formula & space group & system & theory & result \\
\hline
Ni4AgCuSnSb & I-4m2 & - & r²SCAN & density of states within about 0.4 eV of the Fermi level 0.505 states/eV per atom \\
Sr2TiRuO6 & P4/mmm & point defect N_O (next to 2 Ru), 8.33% N-doped & vdW-DF-cx & density of states within about 0.4 eV of the Fermi level 0.155 states/eV per atom \\
TiTaSiGe & Pmm2 & point defect V_Si^{0} (8-fold site), 32 atoms per supercell & PBE & density of states within about 0.4 eV of the Fermi level 0.578 states/eV per atom \\
fcc Ir & Fm-3m & - & LDA & density of states within about 0.4 eV of the Fermi level 0.973 states/eV per atom \\
CsFeSe2 & Immm & point defect V_Cs^{0}, 32 atoms per supercell & PBE & density of states within about 0.4 eV of the Fermi level 0.564 states/eV per atom; net spin moment of the cell 22.05 μB; largest spin moment on one atom 2.376 μB \\
Ti2HfCN2 & I4/mmm & neutral Hf-on-Ti antisite, 30-atom cell & PBEsol & density of states within about 0.4 eV of the Fermi level 0.338 states/eV per atom \\
NbWSSe3 & P3m1 & point defect Bi_Se (site 1 of 3), 1 out of 12 & optB88-vdW & density of states within about 0.4 eV of the Fermi level 0.321 states/eV per atom \\
β-tin silicon & I4_1/amd & point defect As_Si, 1 out of 32 & SCC-DFTB (tight binding) & density of states within about 0.4 eV of the Fermi level 0.393 states/eV per atom \\
Co3NiSi8 & P-1 & As substituting for Si (next to 2 Co and 2 Ni), 1 in 24 & PBEsol & density of states within about 0.4 eV of the Fermi level 0.251 states/eV per atom \\
Ge3Si2C & P3m1 & - & AM05 & density of states within about 0.4 eV of the Fermi level 0.109 states/eV per atom \\
ordered Nb3Al0.5In0.5 & Pm-3 & - & optB88-vdW & density of states within about 0.4 eV of the Fermi level 1.282 states/eV per atom \\
HfTi2N3 & I4/mmm & point defect V_Ti^{0}, 30 atoms per supercell & r²SCAN & density of states within about 0.4 eV of the Fermi level 0.272 states/eV per atom \\